First-principles data

Crystal, Symmetry, Method, Result
monoclinic yttrium oxide, "C2/m, no. 12", r2SCAN, net spin moment 0.00 Bohr magnetons per atom
K3CoO4, C2/m, r2SCAN+U, theoretical density 2.89 g/cm³; formation energy ΔEcp relative to the most competing phases 65 meV atom⁻¹